bare Ru(0001) surface, RuO4 adsorbed on a full inhibitor layer of 1-hexyne (bound by BuCCH → C6H9* + ½ H2; 6.3 per nm²), in-plane cell area 1.57 nm² by transition-state theory on r²SCAN+rVV10 (remark: not checked against measurements; the adsorbed precursor is ionized, so this holds only at about one per cell; with estimated vibrations) => activation energy for molecular desorption from the Arrhenius equation at 250 °C 0.71 eV, log10(A_des / s⁻¹) for molecular desorption at 250 °C 15.4, lg(k_des/s⁻¹), molecular desorption, T = 150 °C 6.9, lg(k_des/s⁻¹), molecular desorption, T = 250 °C 8.6, lg(k_des/s⁻¹), molecular desorption, T = 350 °C 9.6
OH/H-terminated Si₀.₅Ge₀.₅(100) (Si-OH and Ge-H on every dimer, alternating from side to side along the row), reaction O-H* + MoO2Cl2 → O-MoOCl2(OH)*, in-plane cell area 1.22 nm² by rev-vdW-DF2//r²SCAN+rVV10 (remark: r2SCAN+rVV10 missed its lab check on barriers; a lower, reacted state exists; one random arrangement of the alloy) => activation barrier from the adsorbed state 0.87 eV
clean TiN(100), reaction Ru(tmm)(CO)3 → Ru(tmm)(CO)2* + CO* (Ru(tmm)(CO)3 = tricarbonyl(trimethylenemethane)ruthenium) at a full inhibitor layer of phenylphosphonic acid (bound by PhPO3H2 → PC6H6O3* + ½ H2; 4.5 per nm²), in-plane cell area 1.78 nm² by rev-vdW-DF2//r²SCAN+rVV10 (remark: not checked against measurements; from a constrained structure, not a true saddle; its electronic state is in doubt) => activation barrier from the adsorbed state 4.61 eV
bare cubic TaN(100), distorted, reaction C2H3O2* + H2 → AcOH + H* at a full inhibitor layer of acetic acid (bound by AcOH → C2H3O2* + ½ H2; 5.2 per nm²), lateral cell area 1.54 nm², under 10 Pa of gas by transition-state theory on optB88-vdW//r²SCAN+rVV10 (remark: r2SCAN+rVV10 missed its lab check on layers' densities and losses; a structure isn't fully relaxed; the ideal slab's distortion is peculiar to this cell; the top comes before the co-reactant splits) => log10 of the net turnover frequency in s⁻¹ at 150 °C, neglecting competing reactions -26.2, log10 of the net turnover frequency in s⁻¹ at 250 °C, neglecting competing reactions -19.6, log10 of the net turnover frequency in s⁻¹ at 350 °C, neglecting competing reactions -15.2, log10 of the net turnover frequency in s⁻¹ at 450 °C, neglecting competing reactions -12.1